According to r2SCAN+rVV10, the Bi₂O₂Se (101) surface (I4/mmm) (7.4 Å thick film) has an EA of 2.81 eV.
According to r2SCAN, the (0001) surface of beta-Sn3N4 (P63/m) (8.6 Å film) has an EA of 5.62 eV.
At the r2SCAN+D3(BJ) level, a nanosheet of InTe (R3m) (2 monolayers) shows an EA of 3.94 eV.
According to PBEsol, a (100) slab of AlIn₂N₃ (thickness: approx. 10 Å, indexing: ordered cell, substitution: Ga for outermost In) has an EA of 4.58 eV.
At the PBE level, the (001) surface of LuN (Fm-3m) (9.4 Å film) shows an EA of 2.96 eV.
At the r2SCAN level, the ZrGeO₄ (001) surface (I4₁/a) (10.5 Å thick film) shows an EA of 3.39 eV.
According to PBEsol, the PdCs₂I₆ (100) surface (I4/mmm) (8.9 Å thick film) has an EA of 5.05 eV.
According to LDA, a sheet of Al2SeS has an EA of 4.05 eV.